Y-Mg-Ga compound Y2MgGa9 [P4/mmm] by r2SCAN meta-GGA → reflectance (λ = 450 nm) 77 %, reflectance (λ = 550 nm) 76 %, reflectance (λ = 633 nm) 76 %, reflectance (λ = 650 nm) 76 %
LuOsB2 [Pnma] by r2SCAN meta-GGA → reflectance (λ = 450 nm) 46 %, reflectance (λ = 550 nm) 47 %, reflectance (λ = 633 nm) 50 %, reflectance (λ = 650 nm) 49 %